Computed values

TiRu$_3$RhAl$_3$(110) (space group P4mm, #99), thickness t = 10.6 Å / r2SCAN meta-GGA / average nearest-neighbour interatomic distance 2.555 Å / extent of the slab's atomic coordinates along the surface normal 8.637 Å / minimum distance between any two atoms 2.500 Å
Mn$_2$Bi$_3$(10$\bar{1}$1) (space group R$\bar{3}$c, #167), thickness t = 8.5 Å / r2SCAN meta-GGA / average nearest-neighbour interatomic distance 2.790 Å / extent of the slab's atomic coordinates along the surface normal 7.642 Å / minimum distance between any two atoms 2.736 Å
Ru4Co5 (space group I4/mmm) / r2SCAN meta-GGA (remark: doubtful) / average nearest-neighbour interatomic distance 2.535 Å
Rb$_2$ZnGe(010) (space group Cmcm, #63), thickness t = 15.7 Å / r2SCAN meta-GGA / average nearest-neighbour interatomic distance 2.941 Å / extent of the slab's atomic coordinates along the surface normal 15.23 Å / minimum distance between any two atoms 2.365 Å
Au$_2$Ag$_8$Zn(001) (space group C2/m, #12), thickness t = 12.3 Å / r2SCAN meta-GGA / average nearest-neighbour interatomic distance 2.796 Å / extent of the slab's atomic coordinates along the surface normal 11.45 Å / minimum distance between any two atoms 2.694 Å
Ba$_6$NiAu(11$\bar{2}$0) (space group P$\bar{3}$1c, #163), thickness t = 7.7 Å / r2SCAN meta-GGA / average nearest-neighbour interatomic distance 3.036 Å / extent of the slab's atomic coordinates along the surface normal 7.017 Å / minimum distance between any two atoms 2.763 Å
SrRu$_2$Ge$_2$(100) (space group I4/mmm, #139), thickness t = 4.3 Å / r2SCAN meta-GGA / average nearest-neighbour interatomic distance 2.558 Å / extent of the slab's atomic coordinates along the surface normal 2.647 Å / minimum distance between any two atoms 2.439 Å
SrNiSi$_2$, (11$\bar{2}$0)-oriented slab, ~10 Å thick, indexed on the ordered crystal's axes, outermost Ni replaced by Pt / DFT (PBEsol) / average nearest-neighbour interatomic distance 2.522 Å / thickness between the outermost atoms 8.422 Å / nearest-neighbor distance between a substituted site and the rest of the film 2.375 Å
CaWO4 (space group I41/amd), (100) surface, 3.7 Å film / HSE06 hybrid DFT / average nearest-neighbour interatomic distance 1.861 Å / extent of the slab's atomic coordinates along the surface normal 2.675 Å / minimum distance between any two atoms 1.754 Å
Mn$_2$CoNi(100) (space group I$\bar{4}$m2, #119), thickness t = 3.5 Å / DFT (PBEsol) / average nearest-neighbour interatomic distance 2.350 Å / extent of the slab's atomic coordinates along the surface normal 2.515 Å / minimum distance between any two atoms 2.222 Å
PbFCl-type GdOCl(100), thickness t = 5.8 Å / DFT (PBEsol) / average nearest-neighbour interatomic distance 2.425 Å / extent of the slab's atomic coordinates along the surface normal 4.037 Å / minimum distance between any two atoms 2.180 Å
CaC$_4$O$_4$(110) (space group I4$_1$/amd, #141), thickness t = 7.3 Å / HSE06 hybrid DFT / average nearest-neighbour interatomic distance 1.355 Å / extent of the slab's atomic coordinates along the surface normal 6.677 Å / minimum distance between any two atoms 1.201 Å
CsCNSe(010) (space group Pnma, #62), thickness t = 12.7 Å / r2SCAN meta-GGA / average nearest-neighbour interatomic distance 1.834 Å / extent of the slab's atomic coordinates along the surface normal 9.793 Å / minimum distance between any two atoms 1.181 Å
Hf$_2$ZrCN$_2$(100) (space group Immm, #71), thickness t = 9.7 Å / r2SCAN meta-GGA / average nearest-neighbour interatomic distance 2.189 Å / extent of the slab's atomic coordinates along the surface normal 8.114 Å / minimum distance between any two atoms 2.100 Å
TiIrO4, (110) film, about 9 Å thick ({100} on the underlying tetragonal axes), with S for the outermost O / DFT (PBEsol) / average nearest-neighbour interatomic distance 1.950 Å / thickness between the outermost atoms 10.47 Å / nearest-neighbor distance between a substituted site and the rest of the film 2.194 Å
HfSTe (space group P2/m), sheet, 4 layers / r²SCAN+D3(BJ) / average nearest-neighbour interatomic distance 2.652 Å / thickness between the outermost atoms 23.27 Å / average spacing between adjacent layers 6.505 Å